DFT results

## Be₁₇Zr₂ (space group R3̄m, #166), neutral vacant Be site (Va_{Be}) (10-fold site), 38-site supercell
HSEsol+SOC results
density of states within about 0.4 eV of the Fermi level: 0.153 states/eV per atom

## Mo₃S₃I (space group R3̄, #148), Te substitutional on I (Te_{I}), 1 of 4 replaced
DFT-PBEsol results
density of states within about 0.4 eV of the Fermi level: 0.501 states/eV per atom

## FeIr₄ZnGa₂ (space group P4/mmm, #123), neutral Fe antisite on the Ir site (Fe_{Ir}), 32-site supercell
DFT-PBEsol results
density of states within about 0.4 eV of the Fermi level: 0.417 states/eV per atom
spin polarisation near the Fermi level: -10.58 %
net spin moment of the cell: 17.58 μB
largest spin moment on one atom: 3.145 μB

## La2BiO2 (space group I4/mmm), H substituting for O, 1 in 10
DFT-HSE06 results
remark: doubtful: the cells may differ in a second way, such as a distortion that only some of them made, so their differences needn't come from the stated change
density of states within about 0.4 eV of the Fermi level: 0.112 states/eV per atom

## CaTi2O4 (space group Cmcm)
rev-vdW-DF2 results
density of states within about 0.4 eV of the Fermi level: 0.427 states/eV per atom

## NbW₃Se₈ (space group Pmm2, #25)
rev-vdW-DF2 results
density of states within about 0.4 eV of the Fermi level: 0.318 states/eV per atom

## V₃Pt₂ (space group Fmmm, #69)
SOGGA results
density of states within about 0.4 eV of the Fermi level: 0.856 states/eV per atom

## Ti3CAsN (space group P-3m1)
r2SCAN+SOC results
density of states within about 0.4 eV of the Fermi level: 0.360 states/eV per atom

## Fe₃Pt₂Ni₇ (space group P4/mmm, #123), Mn substitutional on Ni (Mn_{Ni}) (next to 4 Fe and 8 Ni), 1 of 28 replaced
DFT-r2SCAN results
density of states within about 0.4 eV of the Fermi level: 0.596 states/eV per atom
spin polarisation near the Fermi level: -57.69 %
net spin moment of the cell: 66.39 μB
largest spin moment on one atom: 3.629 μB

## Heusler MnCo2Si (space group Fm-3m), Zn substituting for Co, 1 in 16
DFT-PBEsol results
density of states within about 0.4 eV of the Fermi level: 0.389 states/eV per atom
spin polarisation near the Fermi level: 52.58 %
net spin moment of the cell: 39 μB
largest spin moment on one atom: 2.956 μB

## 1T-TaS2 (space group P-3m1)
DFT (LDA) results
density of states within about 0.4 eV of the Fermi level: 0.427 states/eV per atom

## Nb₂WMo₂S₁₀ (space group Cm, #8)
r2SCAN+D3(BJ) results
density of states within about 0.4 eV of the Fermi level: 0.348 states/eV per atom

## UScS₃ (space group Cmcm, #63)
SOGGA results
density of states within about 0.4 eV of the Fermi level: 1.307 states/eV per atom
spin polarisation near the Fermi level: 81.36 %
largest spin moment on one atom: 2.235 μB

## cubic palladium diselenide, Mo substitutional on Pd (Mo_{Pd}), 1 of 8 replaced
DFT-r2SCAN results
density of states within about 0.4 eV of the Fermi level: 0.563 states/eV per atom

## La₂Ag₃Cu₂ (space group C2/m, #12), Pb substitutional on Ag (Pb_{Ag}) (11-fold site), 1 of 12 replaced
r2SCAN+SOC results
density of states within about 0.4 eV of the Fermi level: 0.573 states/eV per atom

## NbMn₂ (space group P6₃/mmc, #194), neutral vacant Nb site (Va_{Nb}), 36-site supercell
DFT-HSE06 results
density of states within about 0.4 eV of the Fermi level: 0.775 states/eV per atom

## Ti₈Al₂CN₅ (space group P3̄m1, #164), Ga substitutional on Al (Ga_{Al}), dopant: Ga, 16.7%
DFT-r2SCAN results
density of states within about 0.4 eV of the Fermi level: 0.325 states/eV per atom

## NbSn₂S₆ (space group C2/m, #12)
DFT-r2SCAN results
density of states within about 0.4 eV of the Fermi level: 0.264 states/eV per atom

## MgMnSn₄ (space group Fmmm, #69)
DFT-PBEsol results
density of states within about 0.4 eV of the Fermi level: 0.556 states/eV per atom
largest spin moment on one atom: 2.040 μB

## Y₃AlO (space group Pm3̄m, #221)
vdW-DF3-opt2 results
density of states within about 0.4 eV of the Fermi level: 0.578 states/eV per atom

## Nb14VSn (space group P4/mmm)
vdW-DF2 results
density of states within about 0.4 eV of the Fermi level: 1.183 states/eV per atom

## nickel aluminate (NiAl₂O₄) (space group I4₁/amd, #141), Bi substitutional on Ni (Bi_{Ni}), 1 of 4 replaced
WC results
density of states within about 0.4 eV of the Fermi level: 0.300 states/eV per atom
spin polarisation near the Fermi level: -99.85 %
net spin moment of the cell: 5 μB
largest spin moment on one atom: 1.475 μB

## Ti2Mo8Ge3Si3 (space group P1), neutral Ge vacancy (next to 2 Ge and 8 Mo), 32-atom cell
DFT-HSE06 results
density of states within about 0.4 eV of the Fermi level: 0.403 states/eV per atom

## ferroferric oxide (Fe₃O₄) (space group Fd3̄m, #227), Mo substitutional on Fe (Mo_{Fe}) (4-fold site), 1 of 12 replaced
DFT-r2SCAN results
remark: doubtful
density of states within about 0.4 eV of the Fermi level: 0.499 states/eV per atom
spin polarisation near the Fermi level: -99.99 %
net spin moment of the cell: 48 μB
largest spin moment on one atom: 3.860 μB